formula & space group & method & result \\
\hline
AlFeCoS4 & P4122 & r²SCAN & elastic constant C11 173 GPa; elastic constant C12 57.0 GPa; elastic constant C13 72.2 GPa; elastic constant C33 150 GPa; elastic constant C44 61.3 GPa; elastic constant C66 40.0 GPa \\
InNi3La2Si4 & P-4m2 & r²SCAN & principal EFG component Vzz at the La site 6.54 ×10²¹ V/m²; EFG asymmetry (La) 0.58; magnitude of CQ(La) 32.6 MHz; max. NQR freq. (La) 6.74 MHz; principal EFG component Vzz at the In site -5.89 ×10²¹ V/m²; EFG asymmetry (In) 0.00 \\